{"compound": "GaHf₃N₂", "space_group": "P6₃/mmc, No. 194", "system": "(10-10)-oriented surface", "method": "DFT-r2SCAN", "E_surf [J m-2]": 1.71}